DFT results

Formula, Symmetry, Case, Method, Remark, Result
(11-20)-oriented rhombohedral ordered In₀.₂Ga₀.₈P₀.₈As₀.₂ surface, R3m, slab thickness = 7.9 Å, HSE, -, computed electronic band gap 1.9 eV
monoclinic ordered W₀.₄Mo₀.₆S₁.₈Se₀.₂, Cm, "2D sheet, 2-layer", HSE06+D3(BJ), -, computed electronic band gap 1.7 eV
monoclinic ordered In₀.₆Al₀.₄As, C2/m, "neutral aluminum vacancy, 30-atom host supercell", r²SCAN, -, mean radial shift ⟨Δr⟩ of the defect's first neighbours (negative if inward) 0.196 Å; maximum atomic displacement in the host lattice 0.263 Å
tetragonal Rh₃Ir₅, P4/mmm, "silver incorporated on the rhodium sublattice (site 2 of 2), 8.33% Ag doping", r²SCAN, -, cell length a 2.716 Å; c lattice constant 15.39 Å; avg. dopant–NN distance (12 neighbors) 2.748 Å; volume change per atom 0.619 %
GaTi₂N MAX phase, -, "lead incorporated on the titanium sublattice, on 1 of 16 sublattice sites", SG4, -, density of states N(E) averaged over approximately EF ± 0.4 eV 0.456 states/eV per atom
trigonal SbSeBr (antimony selenobromide), P3m1, -, HSE06+D3, -, B0 20 GPa
trigonal Zr₁₀Si₇, P-31m, "arsenic incorporated on the silicon sublattice (6-fold site), on 1 of 21 sublattice sites", LDA, doubtful: it includes the strain energy of another functional's geometry, energy of substitution -1.3 eV
hexagonal ordered ZrZnGa₀.₅Al₀.₅, P-6m2, -, HSE, -, computed electronic band gap 0.0 eV
tetragonal CuAu₂, I4/mmm, "cadmium incorporated on the gold sublattice, on 1 of 18 sublattice sites", r²SCAN, doubtful, energy of substitution -0.3 eV
hexagonal RhTiGe, P6₃/mmc, -, PET-OMAD-S (machine-learned potential), without LO-TO splitting, ω_max(Γ) 295 cm^-1
trigonal GaIn₅Se₄S₂, P3m1, "neutral indium vacancy (site 3 of 5), 36-atom host supercell", r2SCAN+D3(BJ), -, mean radial shift ⟨Δr⟩ of the defect's first neighbours (negative if inward) -0.779 Å; maximum atomic displacement in the host lattice 1.365 Å
(100)-oriented tetragonal SnCu₂Sc₂ surface, P4/mbm, slab thickness = 7.1 Å, N12, -, work function 3.2 eV
triclinic MgP₄ (magnesium tetraphosphide), P-1, "tellurium incorporated on the phosphorus sublattice (4-fold site), on 1 of 24 sublattice sites", HSE, -, energy of substitution 1.4 eV
MgTi2Mo, P4/mmm, "(110) surface, 9.1 Å film", r²SCAN, -, density of states N(E) averaged over approximately EF ± 0.2 eV 1.186 states/eV per atom
tetragonal Cu₄PdPt₄, I4/mmm, -, r²SCAN, -, formation energy from the elements -0.1 eV/atom
Ag3AuIn4Sn4, P-43m, -, r²SCAN, -, formation energy from the elements 0.0 eV/atom
orthorhombic NpSb₂ (neptunium diantimonide), Cmce, -, GGA-PBEsol, -, formation energy from the elements -0.1 eV/atom
Ru4RhPt3, P4mm, -, PET-OMAD-S (machine-learned potential), -, Voigt–Reuss–Hill shear modulus 150.9 GPa; aggregate Young's modulus Y (VRH) 386.3 GPa; single-crystal elastic constant C11 539.6 GPa; single-crystal elastic constant C12 145.1 GPa; single-crystal elastic constant C13 204.1 GPa; single-crystal elastic constant C33 448.6 GPa
rhombohedral AlMo₄W₂Ti, R-3m, "neutral aluminum-on-titanium antisite, relative to the pure elements, supercell of 32 atoms", SG4, doubtful: it includes the strain energy of another functional's geometry, energy of formation 0.8 eV
tetragonal Ga₂ZnY, P4/mmm, "neutral native yttrium interstitial, relative to the pure elements, supercell of 32 atoms", r²SCAN, -, energy of formation -0.8 eV
Bi4Sb2Se3Te6, P3m1, "neutral Sb-on-Bi antisite (site 2 of 4), 45-atom cell, from the pure elements", HSE06+D3(BJ), doubtful: it includes the strain energy of another functional's geometry, energy of formation 0.4 eV
(101)-oriented tetragonal In₄Rh₅Mn surface, P4/mmm, slab thickness = 6.2 Å, HSE, -, work function 3.8 eV
orthorhombic AlZrMg₁₄, Amm2, "silver incorporated on the magnesium sublattice (site 5 of 7), on 1 of 28 sublattice sites", GGA-PBEsol, -, density of states N(E) averaged over approximately EF ± 0.4 eV 0.454 states/eV per atom
(11-20)-oriented hexagonal ordered MnCoSi₀.₅Ge₀.₅ surface, P-6m2, slab thickness = 6.0 Å, PBEsol+DMFT, -, largest long-lived d-shell local moment in the paramagnetic state 3.016 Bohr magnetons; largest equal-time local magnetic moment of any d shell 3.293 Bohr magnetons
(110)-oriented orthorhombic Ga₃PAs₂ surface, C222₁, slab thickness = 15.9 Å, HSE, -, ionization potential 5.2 eV
(10-10)-oriented trigonal W₇V₂ surface, P-3m1, slab thickness = 15.2 Å, r²SCAN, -, specific surface energy 3.7 J m-2
monoclinic In₂Ag₂Au₇, C2/m, "neutral gold vacancy (11-fold site), relative to the pure elements, supercell of 33 atoms", HSE, doubtful: it includes the strain energy of another functional's geometry, energy of formation 0.6 eV
(001)-oriented clinopyroxene FeNaGe₂O₆ surface, -, slab thickness = 5.3 Å, HSE, not the ground state, magnetic moment per atom 0.5 Bohr magnetons per atom
monoclinic Pt₄Ca₃Si₂, C2/m, -, optB88-vdW, -, density of states N(E) averaged over approximately EF ± 0.2 eV 0.526 states/eV per atom
AgBC4N4, P-43m, "Re substituting for Ag, 1 in 4", r²SCAN, -, total spin moment ms of the cell 2 Bohr magnetons; max. atomic spin moment ms 0.506 Bohr magnetons
(11-20)-oriented rhombohedral AgAuPt₂Sc₄ surface, R-3m, slab thickness = 7.0 Å, r²SCAN, -, density of states N(E) averaged over approximately EF ± 0.2 eV 0.628 states/eV per atom
zinc silicate-V, -, "selenium incorporated on the oxygen sublattice (site 1 of 4), on 1 of 16 sublattice sites", vdW-DF-cx, doubtful: it includes the strain energy of another functional's geometry, energy of substitution 5.7 eV